{"compound": "HfZr3O8", "space_group": "Pmm2", "system": "+2% biaxial strain in the (001) plane", "method": "DFT-PBE", "a-axis length [Å]": 3.689, "lattice constant b [Å]": 7.375, "c [Å]": 5.228, "calculated density [g/cm³]": 6.773, "average distance from each atom to its closest neighbor [Å]": 2.094, "smallest first-neighbour distance of zirconium [Å]": 2.093}
{"compound": "CrPtS4", "space_group": "P2/m", "method": "rev-vdW-DF2", "a-axis length [Å]": 5.005, "lattice constant b [Å]": 3.497, "c [Å]": 5.993, "calculated density [g/cm³]": 5.943, "average distance from each atom to its closest neighbor [Å]": 2.369, "lattice parameter β (conventional cell) [deg]": 90.42}